First-principles data

rev-vdW-DF2 gives MoCp(NH) adsorbed on Mo/N-terminated β-Mo2N(001) a shortest bond from adsorbate Mo to surface N of 2.03 Å, a shortest bond from adsorbate Mo to surface Mo of 2.69 Å, a shortest bond from adsorbate N to surface Mo of 2.14 Å, a longest Mo-C bond length within the adsorbate of 2.35 Å, a longest C-C bond length within the adsorbate of 1.43 Å and a Mo-N bond length within the adsorbate of 2.06 Å.